Ti$_{4}$In$_{2}$CN [P$\bar{3}$m1]
functional: DFT-PBE
density of states N(E) averaged over approximately E$_{F}$ ± 0.2 eV: 0.400 states/eV per atom

YAl$_{2}$N$_{3}$ [P$\bar{3}$m1], on the lattice of InAl2N3
functional: DFT-HSE06
remark: doubtful: the step to a band edge, which was taken from another method's bands, may not hold here
calculated minimum direct energy gap: 1.305 eV